Within r2SCAN, InP (F-43m) at a substitutional Zr doping level of 6.1×10²⁰ cm⁻³ (In-site dopant fraction x = 3.12%) (neutral dopant superlattice, lattice fixed at the undoped r2SCAN+rVV10 value, -42m site, without SOC) (remark: the same calculation in HSE06 missed its lab check; another form is close in energy, and other methods may prefer it; dopant states pin the Fermi level, so the carrier count is an estimate) is found to have a ΔE$_{BM}$ (pristine host, rigid-band model, equal electron density) of 0.209 eV, an optical mass for the same number of electrons added to the frozen bands of the undoped host of 0.123 m0 and an unscreened ħω_p (undoped host, rigid bands, same electron concentration) of 0.371 eV.

Within HSE06 on r²SCAN geometries, GaAlAs$_2$ (space group P-4m2) with 12.5% of the Al atoms replaced by Zn (1.4×10²¹ cm⁻³) (neutral dopants arranged periodically in an ordered alloy, fixed undoped r2SCAN cell, without spin-orbit interaction) (remark: this method missed its lab check) is found to have an optical band gap widening of 0.250 eV, an optical effective mass of holes m*$_{opt}$ of 0.485 m0 and a bare plasma energy of 1.97 eV.

GaN (hexagonal, P63mc) with 2.78% Cl occupancy on the N site (1.2×10²¹ cm⁻³) (without spin-orbit coupling, periodic arrangement of neutral dopant atoms, undoped bulk r2SCAN cell dimensions) was studied in LAK on r²SCAN geometries (remark: the same calculation in HSE06 missed its lab check), where its ΔE$_{BM}$ (pristine host, rigid-band model, equal electron density) equals 2.061 eV, its optical mass for the same number of electrons added to the frozen bands of the undoped host equals 0.595 m0 and its unscreened ħω_p (undoped host, rigid bands, same electron concentration) equals 2.38 eV.

Zn2SnO4 (P4122) with Ge on 3.12% of the Zn sites (7.7×10²⁰ cm⁻³) (periodic array of neutral dopants, site beside 6 O, at the undoped r2SCAN lattice, site symmetry 2, no spin-orbit coupling) was studied in LAK on r²SCAN geometries (remark: the same calculation in HSE06 missed its lab check; another form is close in energy, and other methods may prefer it), where its ΔE$_{BM}$ (pristine host, rigid-band model, equal electron density) equals 1.357 eV, its optical mass for the same number of electrons added to the frozen bands of the undoped host equals 0.466 m0 and its unscreened ħω_p (undoped host, rigid bands, same electron concentration) equals 2.14 eV.

Within r2SCAN, GaSb (F-43m) at a substitutional Cd doping level of 5.5×10²⁰ cm⁻³ (Ga-site dopant fraction x = 3.12%) (regular array of uncharged dopant atoms, r2SCAN+rVV10-optimized cell of the undoped host, spin-orbit effects omitted) (remark: the same calculation in HSE06 missed its lab check) is found to have an optical band gap widening of 0.452 eV, an optical effective mass of holes m*$_{opt}$ of 0.324 m0 and a bare plasma energy of 1.53 eV.

Within HSE06 on r²SCAN geometries, In$_2$O$_3$ (cubic, Ia-3) with a substitutional I content of 9.5×10²⁰/cm³ (2.08% of O lattice sites) (without spin-orbit coupling, periodic arrangement of neutral dopant atoms, undoped bulk r2SCAN cell dimensions) (remark: this method missed its lab check) is found to have a ΔE$_{BM}$ (pristine host, rigid-band model, equal electron density) of 1.213 eV, an optical mass for the same number of electrons added to the frozen bands of the undoped host of 0.375 m0 and an unscreened ħω_p (undoped host, rigid bands, same electron concentration) of 1.87 eV.

Br-doped ZnO (P63mc, 1.39% of O sites substituted, 5.9×10²⁰ cm⁻³) (without spin-orbit coupling, periodic arrangement of neutral dopant atoms, undoped bulk r2SCAN cell dimensions) was studied in TASK on r²SCAN geometries (remark: the same calculation in HSE06 missed its lab check), where its ΔE$_{BM}$ (pristine host, rigid-band model, equal electron density) equals 0.882 eV, its optical mass for the same number of electrons added to the frozen bands of the undoped host equals 0.398 m0 and its unscreened ħω_p (undoped host, rigid bands, same electron concentration) equals 1.43 eV.